First-principles data

Calculations on Bi substituting for Te in Mg2Cd2S3Te (space group R3m) (1 in 4) with r²SCAN yield a substitutional energy of 2.56 eV.

Calculations on the P_Se defect (6-fold site) in Bi3 Se4 (space group R-3m, no. 166) (1/16 substitution) with PET-MAD-S 1.6 (machine-learned potential) (remark: doubtful: it includes the strain energy of another functional's geometry) yield a substitutional energy of 0.27 eV.

With PBEsol, we obtain for substitutional B on the Zn site (site 2 of 2) in Ta2Zn3O8 (space group #15) (1 in every 6 substituted) a substitutional energy of 0.78 eV.

Calculations on La substituting for Ba (7-fold site) in Ba2SnBi2 (space group Cc) (1 in 12) with N12 (remark: doubtful: it includes the strain energy of another functional's geometry) yield a substitutional energy of 0.08 eV.

With r2SCAN+rVV10, we obtain for Pb substituting for P in ZrP2S6 (space group P42/m) (1 in 8) a substitutional energy of 2.78 eV.

Calculations on Pd substituting for Cu (site 3 of 3) in Y4CoCu3 (space group Pmm2) (1 in 12) with HSE06 (remark: doubtful: it includes the strain energy of another functional's geometry) yield a substitutional energy of -1.68 eV.

With BEEF-vdW, we obtain for the Mn_Ga defect (3-fold site) in Fe1 Ga3 (space group P4_2/mnm, no. 136) (1/24 substitution) (remark: doubtful: it includes the strain energy of another functional's geometry) a substitutional energy of 1.12 eV.

Calculations on the Au_Ni defect in hexagonal perovskite BaNiO3 (1/6 substitution) with r²SCAN yield a substitutional energy of 4.30 eV.

Calculations on the Ca_Ga defect in B1 GaN (1/16 substitution) with r2SCAN+D3(BJ)-ATM yield a substitutional energy of -0.31 eV.

Calculations on the Ir_Si defect (site 1 of 3) in HP2-SiS2 (1/12 substitution) with PBEsol yield a substitutional energy of 3.16 eV.

With r2SCAN-L, we obtain for the Ge_Sb defect (site 1 of 3) in As2 Ga7 P2 Sb3 (space group Cm, no. 8) (1/9 substitution) (remark: doubtful: it includes the strain energy of another functional's geometry) a substitutional energy of 0.28 eV.

Calculations on Li substituting for Au in CrPd2Au (space group P4/mmm) (1 in 8) with PBEsol yield a substitutional energy of -0.08 eV.

With optB88-vdW, we obtain for Sn substituting for Si (site 13 of 13) in Ge2Si13C (space group Cm) (1 in 39) (remark: doubtful: it includes the strain energy of another functional's geometry) a substitutional energy of 0.71 eV.

With PBEsol, we obtain for the Bi_S defect in Cu1 In3 P2 S2 (space group P-4m2, no. 115) (1/8 substitution) a substitutional energy of 2.01 eV.

With WC, we obtain for the Ti_Nb defect in Ba2 La1 Nb1 O6 (space group R-3, no. 148) (1/4 substitution) (remark: doubtful: it includes the strain energy of another functional's geometry) a substitutional energy of 1.52 eV.

With r2SCAN+D3(BJ), we obtain for N substituting for O (site 2 of 4) in LiBaPO4 (space group Cc) (1 in 24) a substitutional energy of 5.31 eV.

Calculations on the I_Se defect in Hf6 Pt1 Se2 (space group P31m, no. 157) (1/12 substitution) with HSE06 (remark: doubtful: it includes the strain energy of another functional's geometry) yield a substitutional energy of 2.70 eV.

Calculations on Te substituting for Cl in Cs2TaClBr5 (space group I4mm) (1 in 4) with PET-OMAD-S (machine-learned potential) yield a substitutional energy of 1.40 eV.

Calculations on the Cl_Se defect in Ga2 Se2 Te1 (space group I4_1md, no. 109) (1/12 substitution) with PBEsol+D3(BJ) (remark: doubtful: it includes the strain energy of another functional's geometry) yield a substitutional energy of 0.52 eV.

Calculations on Na substituting for Ta in TaCo2Al (space group Fm-3m) (1 in 8) with MS-PBEl (remark: doubtful: it includes the strain energy of another functional's geometry) yield a substitutional energy of 3.52 eV.

Calculations on the Cr_W defect in 2H-WSe2 (1/8 substitution) with PBEsol (remark: doubtful: it includes the strain energy of another functional's geometry) yield a substitutional energy of 0.45 eV.

Calculations on Pb substituting for Na (next to 3 F and 3 O) in Na2BSO4F3 (space group P-1) (1 in 8) with optPBE-vdW (remark: doubtful: it includes the strain energy of another functional's geometry) yield a substitutional energy of 4.70 eV.

With SevenNet-l3i5 (machine-learned potential), we obtain for the P_Se defect (site 6 of 7) in ordered Hf0.6Zr0.4Se1.4Te0.6 (space group P3m1, no. 156) (1/21 substitution) (remark: doubtful: it includes the strain energy of another functional's geometry) a substitutional energy of 1.55 eV.

Calculations on the Ag_Tl defect in Li2 Tl1 (space group Cmcm, no. 63) (1/12 substitution) with HSE06 yield a substitutional energy of 0.34 eV.